Simulation summary

r²SCAN+rVV10 predicts that tetragonal Cu₂SiTe₄ in P4̄2m, tetragonal has a N_3d(EF) of Cu in states/(eV·Cu atom) of 0.40, a N_3p(EF) of Si in states/(eV·Si atom) of 0.071, a N_5s(EF) of Te in states/(eV·Te atom) of 0.009 and a N_5p(EF) of Te in states/(eV·Te atom) of 0.87.
r2SCAN predicts that tetragonal Ni₄Co₃W in I4/mmm, tetragonal has a N_5d(EF) of W in states/(eV·W atom) of 0.65, a N_3d(EF) of Co in states/(eV·Co atom) of 0.88 and a N_3d(EF) of Ni in states/(eV·Ni atom) of 0.48.
r2SCAN gives tetragonal Ru₂NpGd in P4/mmm, tetragonal a N_5d(EF) of Gd in states/(eV·Gd atom) of 0.41, a N_4f(EF) of Gd in states/(eV·Gd atom) of 0.027, a N_6d(EF) of Np in states/(eV·Np atom) of 0.20, a N_5f(EF) of Np in states/(eV·Np atom) of 1.32 and a N_4d(EF) of Ru in states/(eV·Ru atom) of 0.55.
r2SCAN gives tetragonal Zn₈Pd₄La in I4/mmm, tetragonal a N_5d(EF) of La in states/(eV·La atom) of 1.61, a N_4f(EF) of La in states/(eV·La atom) of 0.077, a N_4d(EF) of Pd in states/(eV·Pd atom) of 0.21 and a N_3d(EF) of Zn in states/(eV·Zn atom) of 0.011.
r2SCAN predicts that tetragonal Pt₆RhW in I4/mmm, tetragonal has a N_5d(EF) of W in states/(eV·W atom) of 0.99, a N_4d(EF) of Rh in states/(eV·Rh atom) of 1.68 and a N_5d(EF) of Pt in states/(eV·Pt atom) of 0.91.
r²SCAN+U gives tetragonal MnCoYBaO₅ in P4mm, tetragonal a N_5d(EF) of Ba in states/(eV·Ba atom) of 0.003, a N_4d(EF) of Y in states/(eV·Y atom) of 0.009, a N_3d(EF) of Co in states/(eV·Co atom) of 0.12, a N_3d(EF) of Mn in states/(eV·Mn atom) of 0.39 and a N_2p(EF) of O in states/(eV·O atom) of 0.079.
r2SCAN predicts that orthorhombic ZnPd₅Mg₂ in Pbam, orthorhombic has a N_4d(EF) of Pd in states/(eV·Pd atom) of 0.16 and a N_3d(EF) of Zn in states/(eV·Zn atom) of 0.005.
r2SCAN gives orthorhombic Rh₃La₂ in Fdd2, orthorhombic a N_5d(EF) of La in states/(eV·La atom) of 0.62, a N_4f(EF) of La in states/(eV·La atom) of 0.065 and a N_4d(EF) of Rh in states/(eV·Rh atom) of 0.96.